Within r2SCAN meta-GGA, ordered Ta0.4Nb0.6C [C2/m] is found to have a ⟨d⟩ from the C site to its 6 NNs of 2.237 Å.